The (001) surface of Ni2Fe in I4/mmm (10.6 Å thick) was studied in DFT-PBE, where its surface energy equals 2.10 J m⁻².

Within PBE+D3(BJ), the (110) surface of AlBeB in F-43m (7.0 Å thick) (remark: doubtful: it includes the strain energy of another functional's geometry) is found to have a surface energy of 2.26 J m⁻².

The (010) surface of Hf2ZrMoC4 in C2/m (4.9 Å film) was studied in DFT-PBE, where its DOS within ~0.2 eV of E_F equals 0.472 states/eV per atom.

The (100) surface of TaNbAsP in Imm2 (10.0 Å film) was studied in SevenNet-0 (machine-learned potential), where its surface energy equals 1.83 J m⁻².